Calculated properties

When MoO2F2 adsorbed on Mo(110) with an F precoverage of 10.7 nm⁻² (1.12 nm² cell) is calculated with rev-vdW-DF2 (remark: the layer rearranges into a higher form than its reference, and a lower one may exist; the layer has a lower arrangement that the search missed), the shortest bond from adsorbate Mo to surface Mo is 2.68 angstrom, the smallest bond length between O of the adsorbate and Mo of the surface is 2.04 angstrom, the intramolecular Mo–F bond length of the adsorbed species is 1.87 angstrom and the longest intra-adsorbate Mo-O bond length is 2.12 angstrom.